Computed values

| Crystal | Space group | Case | expt. | Functional | Remark | Theoretical largest eigenvalue gap in the neighborhood of the Fermi level [eV] | Theoretical ε(lowest unoccupied) − ε(highest occupied) [eV] |
|---|---|---|---|---|---|---|---|
| AlGa4InN6 | P3m1 | substitutional C impurity at the N site (CN) (site 5 of 6), site fraction 1/24 | - | DFT-PBE | - | 0.969 | 0.000 |
| MgCdZn2S4 | P3m1 | neutral Zn-on-Cd antisite, 32-atom cell | - | HSE06@PBE | - | 2.853 | 2.853 |
| ordered Ga0.125Al0.875As | P-4m2 | substitutional Mg impurity at the Al site (MgAl) (site 3 of 3), site fraction 1/14 | - | AM05 | - | 1.482 | 0.000 |
| FTeY | R-3m | - | - | DFT-PBEsol | - | 0.231 | 0.231 |
| GaAlN2 | R3m | - | - | revPBE+D3(BJ) | - | 2.604 | 2.604 |
| Al2AsIn2P3 | R3m | substitutional Cd impurity at the Al site (CdAl) (next to 3 As and 1 P), site fraction 1/8 | - | DFT (LDA) | - | 0.747 | 0.000 |
| GeSi5C6 | P3m1 | - | - | DFT-PBEsol | - | 1.590 | 1.590 |
| VCoSi | F-43m | neutral Co vacancy, 24-atom cell | - | PW91 | - | 0.317 | 0.000 |
| wurtzite silicon carbide | - | substitutional P impurity at the C site (PC), site fraction 1/24 | undoped SiC (2H, P63mc): band gap 3.2 eV | DFT-HSE06 | - | 2.891 | 0.000 |
| Cd5SSe6Zn2 | R3m | substitutional Li impurity at the Cd site (LiCd) (site 5 of 5), doped with 6.67% lithium | - | DFT-PBEsol | - | 0.640 | 0.000 |
| CdHgZn2S4 | Cm | under +1% of biaxial strain in the (10-10) plane | - | HSE06@PBE | - | 1.705 | 1.705 |
| α-FeHO2 | - | neutral native H interstitial (H_i), 32-atom simulation cell | - | DFT-PBE | doubtful: the moment doesn't fit the electron count, so bands are partly filled on this k-mesh | 0.287 | 0.000 |